DFT results

HSE06-D3(BJ)//r2SCAN+rVV10 predicts that the reaction Ge2H6(g) → Ge2H5* + H* (dissociative adsorption) at the two atoms of one dimer (bare Ge and bare Ge) on clean Si(001)-2x1 (in-plane supercell area 2.36 nm²) (remark: not checked against measurements) has an adsorption energy before reaction (negative if bound) of -0.92 eV and an energy change on going from the separated reactants to the product of -2.31 eV.
HSE06-D3(BJ)//r2SCAN+rVV10 gives the reaction NH3(g) → NH2* + H* (dissociative adsorption; NH2 goes to the Al atom and H to the N atom) at two top atoms that surface each other across a trough (bare Al and bare N) on clean AlN(10-10) (1.23 nm² cell) (remark: not checked against measurements) an adsorption energy before reaction (negative if bound) of -1.96 eV and an energy change on going from the separated reactants to the product of -2.10 eV.
ωB97M-V//r2SCAN+rVV10 with a CCSD(T) cluster correction gives the reaction N-AlMe(OiPr)* + NH3 → N-Al(NH2)(OiPr)* + CH4 (co-reactant's ligand exchange; following N-H* + AlMe2(OiPr) → N-AlMe(OiPr)* + CH4; the grafted Al is bonded to one N and two NH2 of the surface) on β-Si3N4(0001) with 6.0 NH2 and 6.0 NH per nm² (1.50 nm² cell) (remark: not checked against measurements) an adsorption energy before reaction (negative if bound) of -0.35 eV, an energy of the separated products relative to the separated reactants of -0.89 eV, an energy change from separated reactants to products still adsorbed on the surface of -1.05 eV and a desorption energy E<sub>des</sub> (gaseous product) of 0.17 eV.
HSE06-D3(BJ)//r2SCAN+rVV10 predicts that the ligand transfer F* + HI → I* + HF, which hands I to a top Zr atom (originally bonded to 6 F) on β-ZrF4(100) (1.54 nm² cell) (remark: not checked against measurements) has an adsorption energy before reaction (negative if bound) of -0.59 eV, a ΔE (separated reactants → separated products) of 0.22 eV, a reaction energy with products still adsorbed, relative to the separated reactants of -0.16 eV and a desorption energy of the product molecule of 0.38 eV.
r2SCAN+rVV10 predicts that the reaction AsH3(g) + H* → AsH2* + H2(g) (exchange with a surface group; the two bonds swap partners) at a surface Si atom on H-passivated Si(110) (in-plane supercell area 1.25 nm²) (remark: not checked against measurements) has an adsorption energy before reaction (negative if bound) of -0.15 eV, an energy of the separated products relative to the separated reactants of -0.36 eV, an energy change from separated reactants to products still adsorbed on the surface of -0.39 eV and a desorption energy E<sub>des</sub> (gaseous product) of 0.04 eV.
HSE06-D3(BJ)//r2SCAN+rVV10 predicts that the reaction O-SiMe2(NMe2)* + H2O2 → O-SiMe(NMe2)(OMe)* + H2O (oxidant's insertion; following O-H* + SiMe2(NMe2)2 → O-SiMe2(NMe2)* + HNMe2; the grafted Si is bonded to one O of the surface) on α-cristobalite SiO2(101) with 4.9 single silanols per nm² (1.63 nm² cell) (remark: not checked against measurements) has an adsorption energy before reaction (negative if bound) of -0.66 eV, an energy of the separated products relative to the separated reactants of -3.57 eV, a reaction energy at the most stable site found, from separated reactants to separated products of -3.75 eV, an energy change from separated reactants to products still adsorbed on the surface of -4.32 eV and a desorption energy E<sub>des</sub> (gaseous product) of 0.75 eV.
r2SCAN+rVV10 predicts that the ligand transfer Cl* + Al(CH3)3 → CH3* + AlCl(CH3)2, which hands CH3 to a top Mg atom (originally bonded to 5 Cl) on MgCl<sub>2</sub>(10-14) surface (1.56 nm² slab cell) (remark: not checked against measurements) has an adsorption energy before reaction (negative if bound) of -1.16 eV and a ΔE (separated reactants → separated products) of 0.88 eV.
r2SCAN+rVV10 predicts that the reaction O-HfCl3* + H2O → O-HfCl2(OH)* + HCl (co-reactant's ligand exchange; following O-H* + HfCl4 → O-HfCl3* + HCl; the grafted Hf is bonded to one O and two OH of the surface) on hydroxylated hexagonal La<sub>2</sub>O<sub>3</sub>(0001) surface with 10.0 OH/nm² (in-plane supercell area 1.20 nm²) (remark: not checked against measurements) has an adsorption energy before reaction (negative if bound) of -0.96 eV, an energy of the separated products relative to the separated reactants of 0.57 eV, an energy change from separated reactants to products still adsorbed on the surface of -0.04 eV and a desorption energy E<sub>des</sub> (gaseous product) of 0.61 eV.
r2SCAN+rVV10 gives the etch step (*Ge)3GeCl + H2O(g) → (*Ge)3Ge(OH) + HCl(g) (H2O replacing Cl) on Ge(111):Cl (1 Cl per top Ge) (A<sub>cell</sub> = 1.25 nm²) (remark: not checked against measurements) a reactant adsorption energy (negative if bound) of -0.14 eV, a ΔE<sub>rxn</sub> with reactants and products at infinite separation of 0.52 eV, a relative energy of the adsorbed product state (separated reactants = 0) of 0.25 eV and a desorption energy E<sub>des</sub> of the volatile product of 0.27 eV.
HSE06-D3(BJ)//r2SCAN+rVV10 gives the reaction InCH3(g) + H* → InH(CH3)* (insertion in a surface bond) at a surface Ga atom on H-covered GaN(0001) (H on three top atoms in four, 1.05 nm² cell) (remark: not checked against measurements) an adsorption energy before reaction (negative if bound) of -2.42 eV.
RPBE//r2SCAN+rVV10 predicts that the etch step *TiF2 + HF(g) → *TiF2-F + H (on 1 O) (HF splitting its H-F bond; once the site has reacted with 2 HF) on clean anatase TiO<sub>2</sub>(101) (1.16 nm² slab cell) (remark: not checked against measurements) has an adsorption energy before reaction (negative if bound) of -0.22 eV and an energy change from the separated reactants to the product of -0.09 eV.
HSE06-D3(BJ)//r2SCAN+rVV10 predicts that the ligand transfer O* + Hhfac → O-H* + hfac*, which hands hfac to a top Cu atom (originally bonded to 3 O) on clean (111) surface of CuO (1.39 nm² slab cell) (remark: not checked against measurements; r2SCAN+rVV10 distorts this crystal's cell) has an adsorption energy before reaction (negative if bound) of -0.88 eV, an energy change from the separated reactants to the product of -2.23 eV and a reaction energy (from the separated reactants to the product, in the surface's lowest form found) of -2.31 eV.
RPBE//r2SCAN+rVV10 gives the etch step CH3F(g) → CH3 (on 1 O) + F (on 1 W) (CH3F breaking its C-F bond) on pristine monoclinic WO<sub>3</sub>(001) (1.08 nm² slab cell) (remark: not checked against measurements) an adsorption energy before reaction (negative if bound) of 0.01 eV and an energy change from the separated reactants to the product of 0.23 eV.
HSE06-D3(BJ)//r2SCAN+rVV10 predicts that the etch step SF6(g) → F (on 3 Mo) + SF5 (near the surface, with no covalent bond to it), where the SF5 is held as an anion (SF6 breaking its S-F bond) on monolayer MoS2, with one top S in 16 missing (A<sub>cell</sub> = 1.40 nm²) (remark: not checked against measurements) has a reactant adsorption energy (negative if bound) of -0.34 eV and an E<sub>rxn</sub> (product minus isolated reactants) of -0.63 eV.
rev-vdW-DF2//r2SCAN+rVV10 gives the etch step *Sr + *OH + HCl(g) → *Sr-Cl + H2O(g) (HCl turning OH into H2O, with its Cl going to Sr; once the site has reacted with 1 HCl) on bare tetragonal SrTiO3(001), SrO-ended (1.21 nm² cell) (remark: not checked against measurements) an adsorption energy before reaction (negative if bound) of -0.67 eV, a ΔE (separated reactants → separated products) of -0.90 eV, a reaction energy with products still adsorbed, relative to the separated reactants of -1.88 eV and a desorption energy of the product molecule of 0.98 eV.
HSE06-D3(BJ)//r2SCAN+rVV10 predicts that the ligand transfer O* + SOCl2 → O-SOCl* + Cl*, which hands Cl to a top Hf atom (originally bonded to 6 O) on pristine monoclinic HfO<sub>2</sub>(-111) (1.31 nm² slab cell) (remark: not checked against measurements) has an adsorption energy before reaction (negative if bound) of -1.35 eV.
r2SCAN+rVV10 gives the etch step *GaCl2 + *O + HCl(g) → *GaCl2-Cl + *O-H (HCl splitting its H-Cl bond; once the site has reacted with 2 HCl) on bare a-InGaZnO<sub>4</sub> slab (1.16 nm² slab cell) (remark: not checked against measurements; one patch of a glass that a learned potential made) an adsorption energy before reaction (negative if bound) of -0.86 eV.